First-principles data

With DFT-PBEsol, we obtain for MgOs3B4 (Cmcm) (r2SCAN structure, axes a < c < b) a mean Fermi velocity of 4.11 ×10⁵ m/s.

With ωB97X-D3(BJ), we obtain for gaseous AlH2I⁻ (doublet, anion of: dihydridoiodoaluminium) a zero-point energy of 0.343 eV.

With harmonic transition-state theory on rev-vdW-DF2, we obtain for the elementary step H$_{2}$* → 2H* on Mo(110) with an O precoverage of 8.0 × 10¹⁴ atoms/cm² (slab cell with a surface area of 1.12 nm²) (remark: this method missed its lab check on clean surfaces' barriers; getting through the layer probably has a higher barrier) a log10 of the forward rate constant in s⁻¹ (200 °C) of 11.6, a log10 of the forward rate constant in s⁻¹ (300 °C) of 11.4, a log10 of the forward rate constant in s⁻¹ (400 °C) of 11.2, a log10 of the backward rate constant in s⁻¹ (300 °C, per site at unit coverages) of 6.6 and a log10 of the reaction probability per collision from the gas (300 °C, if the layer doesn't block it) of -0.9.

With DFT-r2SCAN, we obtain for a vacancy of O in β-Ga2O3 (C2/m) (on the O site with 4 Ga neighbours at a mean 2.01 Å, net spin 0 μB at charge +2 and 1 μB at charge +1, in a metastable form at charge +1) (remark: one charge is never the lowest (negative U); the host also self-traps holes; such barriers missed their lab check, and real ones can be far lower) a classical capture barrier from the configuration-coordinate curves (hole capture at charge +1) of 0.77 eV.

Calculations on a slab model of the tetragonal HfO$_{2}$ (112) surface (P42/nmc, free-standing, 8 cation layers) (indexed with a = 3.6 Å, b = 3.6 Å, c = 5.2 Å, coverage of 2 H$_{2}$O per 36 Å² on each surface) with r2SCAN+rVV10 (remark: not checked against measurements; it may have no barrier to the lower form; only metastable) yield an effective coordination number in cation layer 1 (counted from the surface, mean of both faces) of 6.6, an effective coordination number in cation layer 2 (counted from the surface, mean of both faces) of 6.2, an effective coordination number in cation layer 3 (counted from the surface, mean of both faces) of 7.1 and an effective coordination number in cation layer 4 (counted from the surface, mean of both faces) of 6.6.

Calculations on the gas-phase reaction HfCp(NH2)3 → HfCp(NH2)2 + NH2 with a collision-limit estimate on PBE0-D3(BJ) (remark: not checked against measurements) yield a log10 of an upper bound on the high-pressure rate constant in s⁻¹ (200 °C) of -26.4, a log10 of an upper bound on the high-pressure rate constant in s⁻¹ (300 °C) of -18.6 and a log10 of an upper bound on the high-pressure rate constant in s⁻¹ (400 °C) of -13.1.

Calculations on the intermediate in the aqueous cleavage of the Si-H bond of Si(OH)F2-H by HF (3 further explicit waters, etchant at 1 mol/L, associative path; at this point: adduct) with ωB97M-V/SMD//B3LYP-D4 yield a Si-H Wiberg bond order (bond to the leaving group) of 0.83, an intrinsic atomic orbital charge on the central Si of 1.76 e and an intrinsic atomic orbital charge on the leaving H of -0.24 e.

Calculations on the elementary step SiI$_{2}$* → SiI* + I* on the Si-terminated (011) surface of MnP-type RhSi (axes b < a < c) with rev-vdW-DF2 yield a Si-I distance in the transition state (breaking bond) of 3.65 Å, a magnitude of the transition state's imaginary frequency (rigid slab) of 126 cm-1, a net Bader charge on the adsorbate in the transition state of 0.14 e and a zero-point correction to the forward barrier of -0.01 eV.

With r2SCAN ΔSCF on r2SCAN+rVV10 geometries, we obtain for a C atom (in CH3; bonded to 3 H, and to 3 Cu of the surface) of reacted (3-dimethylaminopropyl)dimethylindium (split into C6H15InN (on Cu) and CH3 (on Cu)) on clean Cu(111) surface (coverage 1.14 × 10¹⁴ cm⁻²) (remark: not checked against measurements; other products may be lower) a core-level C 1s binding-energy shift (relative to C bonded to 3 H and In in gaseous InMe2(dmp), after adding the adsorbate-free surface's work function) of -0.18 eV, an initial-state part of the C 1s shift (relative to C bonded to 3 H and In in gaseous InMe2(dmp), after adding the adsorbate-free surface's work function) of 2.50 eV and a final-state (screening) part of the C 1s shift (relative to C bonded to 3 H and In in gaseous InMe2(dmp), after adding the adsorbate-free surface's work function) of -2.68 eV.

With RPBE, we obtain for B hopping between interstitial positions in θ-tantalum nitride (P$\bar{6}$m2, no. 187) (path: the lowest for long-range travel within one plane) (remark: a rival form or path lies close; not checked against measurements) a lowest principal value of the saddle's elastic dipole less the ground state's orientation average (positive if it expands the crystal) of -20.9 eV, a middle principal value of the saddle's elastic dipole less the ground state's orientation average (positive if it expands the crystal) of -2.8 eV and a highest principal value of the saddle's elastic dipole less the ground state's orientation average (positive if it expands the crystal) of 6.5 eV.

Calculations on an O atom (bonded to 2 Ga and 1 Zn; 3.19 Å from the defect) at interstitial H (charge -1; as a hydroxyl; nearest metals Ga at 2.5 Å, Ga at 2.6 Å, Zn at 2.6 Å, In at 2.8 Å and Ga at 2.8 Å) in amorphous 1:2:1 indium-gallium-zinc oxide with DFT-r2SCAN (remark: not checked against measurements; a learned potential made the glass; it may ionize in a larger cell; metals trap two of the electrons, and in HSE06 such forms are almost never as stable as charge +1; without the cell's charged background, about 0.2 eV higher per unit of positive charge; with the core hole its sign may differ) yield an initial-state O 1s binding-energy shift (relative to its element's mean in the defect-free film) of -0.15 eV and an initial-state O 1s binding-energy shift (relative to the same atom without the defect) of -0.03 eV.

With B2GP-PLYP-D3(BJ)//ωB97X-D3(BJ), we obtain for the gas-phase dissociative ionization e⁻ + Si(CH2SiMe3)(OMe)3 → Si(OMe)3⁺ + CH2SiMe3 + 2 e⁻ (remark: not checked against measurements) a thermochemical threshold energy at 0 K of 10.14 eV.

With transition-state theory with Eckart tunneling on PW6B95-D3(BJ)//ωB97X-D3(BJ), we obtain for the gas-phase abstraction WF5 + H → WF4 + HF (remark: not checked against measurements; spin-contaminated; strong spin-orbit coupling is left out) a log10 of the rate constant in cm³ molecule⁻¹ s⁻¹ (100 °C, high-pressure limit) of -18.0, a log10 of the rate constant in cm³ molecule⁻¹ s⁻¹ (200 °C, high-pressure limit) of -16.9, a log10 of the rate constant in cm³ molecule⁻¹ s⁻¹ (300 °C, high-pressure limit) of -16.0 and a log10 of the rate constant in cm³ molecule⁻¹ s⁻¹ (400 °C, high-pressure limit) of -15.4.

With DFT-r2SCAN, we obtain for Gd$_{Si}$ in alpha-quartz silica (P3$_{2}$21, no. 154) a distance from the Gd atom to its nearest neighbour, O (charge +3) of 2.08 Å, a displacement of the Gd atom from the lattice site (charge +3) of 2.43 Å, a distance from the Gd atom to its nearest neighbour, O (charge +2) of 2.16 Å, a displacement of the Gd atom from the lattice site (charge +2) of 1.71 Å, a distance from the Gd atom to its nearest neighbour, O (charge +1) of 2.08 Å and a displacement of the Gd atom from the lattice site (charge +1) of 1.56 Å.

Calculations on the exchange of a host Si atom with a neighboring Si vacancy in dinickel silicide (Ni$_{2}$Si) (Pnma, no. 62) (hop length 3.11 Å, hop vector (-0.5, 0, 0.27) in units of the lattice vectors a, b, c) with r2SCAN + a wind-force scattering model (remark: this method missed its lab check; may depend on the cell's size; its sign is often wrong in transition metals) yield an electron-wind coefficient K, the wind's effective charge times the resistivity (negative if pushed along the electron flow) (current along the jump) of 120 μΩ cm, an electron-wind coefficient K, the wind's effective charge times the resistivity (negative if pushed along the electron flow) (current along a) of 62 μΩ cm and an electron-wind coefficient K, the wind's effective charge times the resistivity (negative if pushed along the electron flow) (current along c) of 217 μΩ cm.

With a mean-field microkinetic model on optB88-vdW//rev-vdW-DF2 (worse than guessing on published processes), we obtain for thermal ALD of CuAl2 on Al-terminated θ-CuAl2(001) from [CuI]3, then Al(CH3)2Cl, then H2 (doses: 10 Pa for 2 s then 100 Pa for 10 s then 100 Pa for 10 s, with 5 s purges) (remark: this model missed its lab check; growth from the precursor alone may be false; saturation is unsure, as dense layers rebuild the surface; unlimited, CVD-like growth from an endless supply of gas, off the film's composition, with solid C favoured; the co-reactant alone keeps depositing its own metal) a net Al growth per cycle (400 °C) of 0.68 atoms/nm² and a net Cu growth per cycle (400 °C) of 0.67 atoms/nm².